Computed values

bixbyite In$_{2}$O$_{3}$, N substituting for O complexed with Zn substituting for In, charge +1, C1 symmetry | RPBE at r2SCAN's lattice | bond length N-O (at the defect): 1.398 Å
baddeleyite-type HfO$_{2}$, Ti substituting for Hf complexed with interstitial N, charge -1, at a 3-fold site of O, C1 symmetry | r2SCAN meta-GGA (remark: the structure may be metastable in r2SCAN) | bond length N-O (at the defect): 1.458 Å | net spin moment: 0 μB
ordered Hf$_{0.5}$Zr$_{0.5}$O$_{2}$ (Pc), F substituting for O complexed with N substituting for O, polar orthorhombic phase, Hf and Zr in alternate (001) planes, charge +2, at a 3-fold site of O, C1 symmetry | r2SCAN meta-GGA (remark: the structure may be metastable in r2SCAN) | bond length N-O (at the defect): 1.547 Å | mean distance from F to 2 Hf neighbours (for the defect's F): 2.191 Å | net spin moment: 0 μB
monoclinic Ga$_{2}$O$_{3}$, N substituting for O, charge +2, at a 3-fold site of O, C1 symmetry | PBEsol at r2SCAN's lattice | bond length N-O (at the defect): 1.353 Å
ZnGaInO$_{4}$ (P2/m), interstitial N, Ga and Zn ordered in rows, charge 0, C1 but nearly Cs symmetry | HSE06 at r2SCAN's lattice | bond length N-O (at the defect): 1.332 Å
wurtzite ZnO, interstitial N, charge +1, Cs symmetry | HSE06 at r2SCAN's lattice | bond length N-O (at the defect): 1.239 Å
alpha-Al2O3 (R-3c), interstitial N, charge 0, C1 symmetry | RPBE at r2SCAN's lattice | bond length N-O (at the defect): 1.344 Å
bare Ru(0001), N atom (bonded to O, and to 3 Ru of the surface) of intact adsorbed NO, coverage 0.99 per nm² | r2SCAN+rVV10 | bond length N-O: 1.22 Å | shortest bond length N-Ru (to the surface): 2.02 Å | longest bond length N-Ru (to the surface): 2.03 Å | height above the adsorbate-free surface's top heavy atom: 1.3 Å
alpha-quartz SiO2 (P3221), interstitial N, charge -1, C1 symmetry | HSE06 at r2SCAN's lattice | bond length N-O (at the defect): 1.429 Å
clean Cu(111), N atom (bonded to O, and to 3 Cu of the surface) of intact adsorbed NO, coverage 1.14 per nm² | r2SCAN+rVV10 | bond length N-O: 1.20 Å | shortest bond length N-Cu (to the surface): 1.97 Å | longest bond length N-Cu (to the surface): 1.98 Å | height above the adsorbate-free surface's top heavy atom: 1.4 Å
cubic Sc$_{2}$O$_{3}$, Mg substituting for Sc complexed with N substituting for O, charge +2, C1 symmetry | HSE06 at r2SCAN's lattice | bond length N-O (at the defect): 1.251 Å | mean distance from Mg to 4 O neighbours (for the defect's Mg): 2.011 Å
H-terminated Si(100)-(2×1) (one H per dimer atom), N atom (in C3CoNO4; bonded to O and Co, and to Si of the surface) of reacted Co(CO)3(NO) (inserted into a surface Si-Si bond), coverage 0.85 per nm² | r2SCAN+rVV10 (remark: other products may be lower) | bond length N-O: 1.44 Å | bond length N-Co: 1.78 Å | bond length N-Si (to the surface): 1.78 Å | height above the adsorbate-free surface's top heavy atom: 1.2 Å